Calculated properties

Calculations on intermetallic Ti3MoWRh (space group I4/mmm, No. 139) with SG4 yield an enthalpy of formation of -0.31 eV per atom.
Calculations on ordered ReSe0.5Te1.5 (space group P-1, No. 2) with DFT-LDA (remark: doubtful: it includes the strain energy of another functional's geometry) yield an enthalpy of formation of -0.18 eV per atom.
Calculations on the silver copper indium sulfide Ag2CuInS4 (space group I-4, No. 82) with r²SCAN+D3(BJ)-ATM (remark: doubtful: it includes the strain energy of another functional's geometry) yield an enthalpy of formation of -0.35 eV per atom.
Calculations on Ta2TiGe3Si3 (space group C2, No. 5) with r²SCAN yield an enthalpy of formation of -0.36 eV per atom.
With MACE-MPA-0 (machine-learned potential), we obtain for BiBa9As2O3 (space group P-3m1, No. 164) an enthalpy of formation of -1.46 eV per atom.
Calculations on LiSbSe2 (space group I41/amd) with DFT-LDA (remark: doubtful: it includes the strain energy of another functional's geometry) yield an enthalpy of formation of -0.65 eV per atom.
Calculations on intermetallic Ti2WRu (space group P4/mmm, No. 123) with GGA-PBEsol yield an enthalpy of formation of -0.36 eV per atom.
With PET-MAD-S 1.6 (machine-learned potential), we obtain for the calcium palladium antimonide Ca2Pd6Sb (space group C2/m, No. 12) an enthalpy of formation of -0.64 eV per atom.
Calculations on Ag2CdI4 (space group I-42m) with PET-MAD-S 1.6 (machine-learned potential) yield an enthalpy of formation of -0.62 eV per atom.
Calculations on the gallium aluminum selenide GaAl2Se3 (space group C2/m, No. 12) with rev-vdW-DF2 yield an enthalpy of formation of -0.68 eV per atom.
With SevenNet-l3i5+D3(BJ) (machine-learned potential), we obtain for the cesium rubidium palladium selenide CsRbPdSe2 (space group C2/m, No. 12) an enthalpy of formation of -0.90 eV per atom.
Calculations on NbOBrI2 (space group C2) with MACE-MPA-0+D3(BJ) (machine-learned potential) yield an enthalpy of formation of -1.44 eV per atom.
Calculations on ZnCd2MgTe3S (space group Cm, No. 8) with GGA-PBEsol yield an enthalpy of formation of -0.55 eV per atom.
Calculations on BiNi2SbP2 (space group P21, No. 4) with r²SCAN yield an enthalpy of formation of -0.16 eV per atom.
Calculations on In2AlSb3 (space group Pmmn) with PET-MAD-S 1.6 (machine-learned potential) yield an enthalpy of formation of 0.01 eV per atom.
Experiment gives KHS (R-3m) a formation enthalpy of -264.3 kJ/mol (298.15 K). With GGA-PBEsol, we obtain for potassium hydrosulfide (space group Pmc21, No. 26) an enthalpy of formation of -0.75 eV per atom.
With HSE, we obtain for the calcium ruthenium oxide CaRu2O6 (space group P-31m, No. 162) (remark: doubtful: it includes the strain energy of another functional's geometry) an enthalpy of formation of -1.27 eV per atom.
Calculations on Co5Te6 (space group R-3) with DFT-LDA (remark: doubtful: it includes the strain energy of another functional's geometry) yield an enthalpy of formation of -0.04 eV per atom.
With r²SCAN+D3(BJ), we obtain for InSiS3 (space group P-31m, No. 162) an enthalpy of formation of -0.80 eV per atom.
With N12, we obtain for 6H-FeBaO3 (space group P63/mmc, No. 194) (remark: doubtful: it includes the strain energy of another functional's geometry) an enthalpy of formation of -1.88 eV per atom.
With rev-vdW-DF2, we obtain for As2S2O (space group C2, No. 5) an enthalpy of formation of -0.48 eV per atom.
With r²SCAN+rVV10, we obtain for orthorhombic yttrium indium oxide an enthalpy of formation of -2.89 eV per atom.
Calculations on ordered CdS0.2Te0.8 (space group R3m, No. 160) with GGA-PBEsol yield an enthalpy of formation of -0.40 eV per atom.
With GGA-PBEsol, we obtain for intermetallic Hf6Rh8NiPt (space group I4/mmm, No. 139) an enthalpy of formation of -0.79 eV per atom.